At the r2SCAN+rVV10 on rescaled r2SCAN geometries level, interstitial B in Ni3Si (Pm-3m) (under 1 bar each of B2H6 and H2, if no compound forms) (remark: not checked against measurements; beyond the dilute limit, so only a formal value) shows a log10 of the boron solubility (atoms per host atom) at 400 °C of -1.9 and a log10 of the boron solubility (atoms per host atom) at 800 °C of 0.5.

According to transition-state theory on optB88-vdW//r2SCAN+rVV10 (no better than guessing on published processes), the initial uptake of HfCl4 after the inhibitor 3-hexyne (100 Pa; a layer with a one-molecule gap in each cell wherever it stays) on bare Cu(111) versus AlN(0001), with NH2 on three in four of the top Al atoms and NH3 on the rest (precursor at 10 Pa) (remark: r2SCAN+rVV10 missed its lab check on sticking probabilities; first steps on ideal surfaces, not a film's selectivity; the limits are for a further step that takes 1 s or no time; this approach missed its lab check on selectivity) has a lower bound on the uptake rate on Cu(111) relative to that on AlN at 150 °C, as log10 of -8.0, a lower bound on the uptake rate on Cu(111) relative to that on AlN at 250 °C, as log10 of -9.3, a lower bound on the uptake rate on Cu(111) relative to that on AlN at 350 °C, as log10 of -9.6, a maximum log10 ratio of uptake rates, Cu(111) over AlN, at 150 °C (upper bound) of 0.0, a maximum log10 ratio of uptake rates, Cu(111) over AlN, at 250 °C (upper bound) of 0.3 and a maximum log10 ratio of uptake rates, Cu(111) over AlN, at 350 °C (upper bound) of 0.9.

According to ωB97M-V//ωB97X-D3(BJ), the gas-phase reaction NH3 + Si(OH)3(Si(OH)3) → SiH(OH)3 + Si(OH)3(NH2) (second reactant: a molecular model of an oxygen vacancy, which is an Si-Si bond; surface modeled: silica) (remark: another of the model's groups binds in the highest saddle, which may lie too low) has a quantum tunnelling correction factor at 100 °C from the Eckart model for the highest transition state of 1, a quantum tunnelling correction factor at 200 °C from the Eckart model for the highest transition state of 1, a quantum tunnelling correction factor at 300 °C from the Eckart model for the highest transition state of 1 and a quantum tunnelling correction factor at 400 °C from the Eckart model for the highest transition state of 1.

According to PBEsol ΔSCF on r2SCAN+rVV10 geometries, a Cl atom (bonded to Hf; accepting an H bond from N; one of 3 alike) of intact adsorbed HfCl4 on β-Si<sub>3</sub>N<sub>4</sub>(0001) slab terminated by 6.0 NH<sub>2</sub> and 6.0 NH per square nanometer of surface (θ = 0.67 nm⁻²) (remark: not checked against measurements) has a Cl 2p3/2 BE shift (reference: Cl attached to Hf in HfCl<sub>4</sub> vapor) of -2.64 eV.

According to ωB97M-V//ωB97X-D3(BJ), gaseous CoOCl (name: chlorooxocobalt) (remark: not checked against measurements) has a vertical EA of 2.91 eV, an adiabatic electron affinity E<sub>ea</sub> of 2.94 eV and a vertical electron detachment energy of the anion of 3.03 eV.

According to r2SCAN on HSE06 geometries, S on Si's site next to a vacancy of Si in diamond cubic Si (Fd-3m) (charge +1, spin 1/2, about Cs symmetry, nucleus: S with 3 Si at 2.31 to 2.32 Å, part of the defect, 4.03 Å from the atom with the most spin) has an e²Qq/h of ³³S of 22.6 MHz and a spin-up minus spin-down electron count in the atom's Voronoi cell of 0.008 electrons.

According to harmonic transition-state theory on r2SCAN+rVV10//rev-vdW-DF2, the reaction Ti(N(CH3)2)* → Ti(CH3NCH2)* + H* on Si-terminated C49-TiSi2(021) (axes a < c < b) (remark: the same calculation in rev-vdW-DF2 missed its lab check on barriers; the barrier may be too low, as DFT didn't follow the whole path) has a log10 of the forward rate constant in s⁻¹ at 200 °C of 2.6, a log10 of the forward rate constant in s⁻¹ at 300 °C of 4.3, a log10 of the forward rate constant in s⁻¹ at 400 °C of 5.5 and a 300 °C reverse rate constant per site at unit coverages, log10(k/s⁻¹) of 5.3.

At the HSE06+rVV10 on r2SCAN+rVV10 geometries level, single Ti atom on freestanding 1T-TiS<sub>2</sub> monolayer with one S vacancy in the top S layer (remark: the same calculation in r2SCAN+rVV10 missed its lab check; a lower state that displaces an atom of the sheet isn't counted) shows an E<sub>sheet</sub> + E<sub>free</sub> atom − E<sub>sheet</sub>+atom at the most stable site of 4.64 eV and a ΔE at the most stable site, relative to an adatom on the defect-free sheet of 0.20 eV.